{"compound": "Mo", "system": "-1.2% uniaxial strain along [001]", "method": "r2SCAN meta-GGA", "density of electronic states g(E) within roughly 0.2 eV on either side of the Fermi level [states/eV per atom]": 0.570, "avg. Fermi velocity vF [10⁵ m/s]": 8.419, "E(ε) − E(0) [meV atom⁻¹]": 3.358, "uniaxial stress (+ tensile, − compressive) [GPa]": -5.399}
{"compound": "tetragonal SrYFe₂O₅", "space_group": "P4/mmm", "method": "HSE06 hybrid DFT", "density of electronic states g(E) within roughly 0.2 eV on either side of the Fermi level [states/eV per atom]": 0.041, "DOS spin polarization near EF [%]": -100, "isotropic shear modulus μ (Hill approximation) [GPa]": 73.06, "Hill Young's modulus EH [GPa]": 188.3, "second-order elastic constant C11 [GPa]": 301.1, "second-order elastic constant C12 [GPa]": 170.8}
{"compound": "cubic Sc₂Ni₆B", "space_group": "Fm3̄m", "system": "+2.4% uniaxial strain along [110], other dimensions held", "method": "rMS-RPBEl", "density of electronic states g(E) within roughly 0.2 eV on either side of the Fermi level [states/eV per atom]": 0.653}
{"compound": "cubic TiNi₅", "space_group": "F4̄3m", "method": "HSE06 hybrid DFT", "density of electronic states g(E) within roughly 0.2 eV on either side of the Fermi level [states/eV per atom]": 0.544}
{"compound": "orthorhombic RuCoNiSi₆", "space_group": "Imm2", "method": "r2SCAN meta-GGA", "density of electronic states g(E) within roughly 0.2 eV on either side of the Fermi level [states/eV per atom]": 0.309}
{"compound": "orthorhombic TaAu₂", "space_group": "Cmmm", "system": "on the lattice of TaRh2", "method": "DFT (PBEsol)", "density of electronic states g(E) within roughly 0.2 eV on either side of the Fermi level [states/eV per atom]": 0.846}
{"compound": "orthorhombic Mn₅In", "space_group": "Cmmm", "method": "DFT (PBEsol)", "density of electronic states g(E) within roughly 0.2 eV on either side of the Fermi level [states/eV per atom]": 0.990, "DOS spin polarization near EF [%]": 2.14, "isotropic shear modulus μ (Hill approximation) [GPa]": 96.61, "Hill Young's modulus EH [GPa]": 247.2, "largest local magnetic moment (spin contribution) [Bohr magnetons]": 3.084, "Hill-averaged Poisson ratio": 0.279}
{"compound": "tetragonal CaRhCoP₂", "space_group": "I4̄m2", "method": "BLYP", "density of electronic states g(E) within roughly 0.2 eV on either side of the Fermi level [states/eV per atom]": 0.633, "DOS spin polarization near EF [%]": 12.60, "largest local magnetic moment (spin contribution) [Bohr magnetons]": 0.430}
{"compound": "Fe5Si", "space_group": "P-62m", "system": "on the lattice of Ni5Si", "method": "MVS", "density of electronic states g(E) within roughly 0.2 eV on either side of the Fermi level [states/eV per atom]": 0.851, "DOS spin polarization near EF [%]": -64.93, "largest local magnetic moment (spin contribution) [Bohr magnetons]": 2.546}
{"compound": "Co3PtNi2", "space_group": "P2/m", "method": "r2SCAN meta-GGA", "density of electronic states g(E) within roughly 0.2 eV on either side of the Fermi level [states/eV per atom]": 0.734, "DOS spin polarization near EF [%]": -61.02, "isotropic shear modulus μ (Hill approximation) [GPa]": 88.76, "Hill Young's modulus EH [GPa]": 234.9, "largest local magnetic moment (spin contribution) [Bohr magnetons]": 2.058, "Hill-averaged Poisson ratio": 0.323}
{"compound": "Ir3RuCu2", "space_group": "P4mm", "system": "on the lattice of Ir3NiCu2", "method": "BLYP", "density of electronic states g(E) within roughly 0.2 eV on either side of the Fermi level [states/eV per atom]": 0.793}
{"compound": "rhombohedral Ga₄AlN₂As₃", "space_group": "R3m", "system": "+2% biaxial strain in the (0001) plane, other dimensions held", "method": "r2SCAN meta-GGA", "density of electronic states g(E) within roughly 0.2 eV on either side of the Fermi level [states/eV per atom]": 0.062, "E(ε) − E(0) [meV atom⁻¹]": 9.280, "mean in-plane stress (negative in compression) [GPa]": 4.045}
{"compound": "monoclinic AgPtCu₂", "space_group": "P2/c", "method": "r2SCAN meta-GGA", "density of electronic states g(E) within roughly 0.2 eV on either side of the Fermi level [states/eV per atom]": 0.351}
{"compound": "rhombohedral MoNi₄", "space_group": "R3̄m", "system": "on the lattice of MoPd4", "method": "r2SCAN meta-GGA", "density of electronic states g(E) within roughly 0.2 eV on either side of the Fermi level [states/eV per atom]": 1.388, "DOS spin polarization near EF [%]": -57.34, "largest local magnetic moment (spin contribution) [Bohr magnetons]": 0.939}
{"compound": "trigonal Ti₅Mo₄", "space_group": "P3̄m1", "method": "HSE06 hybrid DFT", "density of electronic states g(E) within roughly 0.2 eV on either side of the Fermi level [states/eV per atom]": 0.780}
{"compound": "TaW2", "space_group": "Fd-3m", "method": "r²SCAN+rVV10", "density of electronic states g(E) within roughly 0.2 eV on either side of the Fermi level [states/eV per atom]": 0.766}
{"compound": "WC-type WN", "system": "+6.75% shear strain between [0001] and [1-100]", "method": "r2SCAN meta-GGA", "density of electronic states g(E) within roughly 0.2 eV on either side of the Fermi level [states/eV per atom]": 0.523, "avg. Fermi velocity vF [10⁵ m/s]": 6.636, "E(ε) − E(0) [meV atom⁻¹]": 16.44, "shear stress τ [GPa]": 7.491}
{"compound": "tetragonal Nb₂Co₃Al", "space_group": "P4/mmm", "system": "+4.5% biaxial strain in the (110) plane", "method": "HSE06 hybrid DFT", "density of electronic states g(E) within roughly 0.2 eV on either side of the Fermi level [states/eV per atom]": 0.471}
{"compound": "trigonal Sn₂ZrS₄Te₂", "space_group": "P3̄m1", "system": "at 2 GPa", "method": "rev-vdW-DF2", "density of electronic states g(E) within roughly 0.2 eV on either side of the Fermi level [states/eV per atom]": 0.392}
{"compound": "L12 AuCu₃", "method": "r2SCAN meta-GGA", "density of electronic states g(E) within roughly 0.2 eV on either side of the Fermi level [states/eV per atom]": 0.281, "isotropic shear modulus μ (Hill approximation) [GPa]": 51.34, "Hill Young's modulus EH [GPa]": 139.2, "second-order elastic constant C11 [GPa]": 201.2, "second-order elastic constant C12 [GPa]": 140.7, "second-order elastic constant C44 [GPa]": 73.17, "expt.": "C11 190.7 GPa (fcc, single crystal, ordered), C12 138.3 GPa (single crystal), C44 66.3 GPa (fcc, single crystal, ordered); AuCu3 (fcc, Fm-3m): Young's modulus 114.74 GPa (polycrystal)"}
{"compound": "cubic Ru₃GaC", "space_group": "Pm3̄m", "method": "DFT (PBEsol)", "density of electronic states g(E) within roughly 0.2 eV on either side of the Fermi level [states/eV per atom]": 1.005, "isotropic shear modulus μ (Hill approximation) [GPa]": 135.3, "Hill Young's modulus EH [GPa]": 348.9, "second-order elastic constant C11 [GPa]": 544.6, "second-order elastic constant C12 [GPa]": 142.0, "second-order elastic constant C44 [GPa]": 103.2}
{"compound": "monoclinic Y₃Co₂Sn₃", "space_group": "C2/m", "system": "-1.5% biaxial strain in the (001) plane", "method": "r2SCAN meta-GGA", "density of electronic states g(E) within roughly 0.2 eV on either side of the Fermi level [states/eV per atom]": 0.604, "E(ε) − E(0) [meV atom⁻¹]": 5.750, "mean in-plane stress (negative in compression) [GPa]": -2.736}
{"compound": "WC-type NbN", "system": "+1.5% shear strain between [0001] and [11-20]", "method": "TASK", "density of electronic states g(E) within roughly 0.2 eV on either side of the Fermi level [states/eV per atom]": 0.076}
{"compound": "tetragonal V₅Se₄", "space_group": "I4/m", "system": "at 4 GPa", "method": "DFT (PBEsol)", "density of electronic states g(E) within roughly 0.2 eV on either side of the Fermi level [states/eV per atom]": 0.670}
{"compound": "rhombohedral Ni₂CuAl₄", "space_group": "R3m", "method": "WC", "density of electronic states g(E) within roughly 0.2 eV on either side of the Fermi level [states/eV per atom]": 0.452}
{"compound": "cubic HfAuZn₄", "space_group": "F4̄3m", "method": "DFT-LDA", "density of electronic states g(E) within roughly 0.2 eV on either side of the Fermi level [states/eV per atom]": 0.793}
{"compound": "tetragonal Y₅CoHg₄", "space_group": "P4/mmm", "method": "HSE06 hybrid DFT", "density of electronic states g(E) within roughly 0.2 eV on either side of the Fermi level [states/eV per atom]": 0.511, "DOS spin polarization near EF [%]": 0.33, "largest local magnetic moment (spin contribution) [Bohr magnetons]": 1.819}
{"compound": "tetragonal Sr₂MnNbO₆", "space_group": "I4/m", "method": "SOGGA", "remark": "doubtful: it relaxed to a cell whose proportions differ from the given one's by over 8%", "density of electronic states g(E) within roughly 0.2 eV on either side of the Fermi level [states/eV per atom]": 0.200, "DOS spin polarization near EF [%]": -92.82, "largest local magnetic moment (spin contribution) [Bohr magnetons]": 1.957, "energy relative to the Fm3̄m phase [meV atom⁻¹]": 0.02}
{"compound": "YHf2Co3", "space_group": "P4/mmm", "method": "MS2", "remark": "doubtful", "density of electronic states g(E) within roughly 0.2 eV on either side of the Fermi level [states/eV per atom]": 0.372, "largest local magnetic moment (spin contribution) [Bohr magnetons]": 1.195}
{"compound": "monoclinic HfPdNi₂Si₄", "space_group": "Pm", "system": "-2.4% uniaxial strain along [001]", "method": "DFT (PBEsol)", "density of electronic states g(E) within roughly 0.2 eV on either side of the Fermi level [states/eV per atom]": 0.400, "E(ε) − E(0) [meV atom⁻¹]": 1.623, "uniaxial stress (+ tensile, − compressive) [GPa]": -1.837}
{"compound": "monoclinic Sr₂CdGeN", "space_group": "P2₁/m", "system": "on the lattice of Sr2ZnGeN", "method": "HSE12s", "density of electronic states g(E) within roughly 0.2 eV on either side of the Fermi level [states/eV per atom]": 0.330}
{"compound": "Co3Al4", "space_group": "I4/mmm", "method": "rVV10", "density of electronic states g(E) within roughly 0.2 eV on either side of the Fermi level [states/eV per atom]": 0.529, "DOS spin polarization near EF [%]": -14.75, "largest local magnetic moment (spin contribution) [Bohr magnetons]": 1.068, "magnetocrystalline anisotropy energy (positive for an easy axis) [meV atom⁻¹]": -0.090, "magnetocrystalline anisotropy energy per unit volume (positive values favor an easy axis) [MJ/m³]": -1.126, "orbital moment m_orb of the most strongly magnetic element [Bohr magnetons]": 0.041}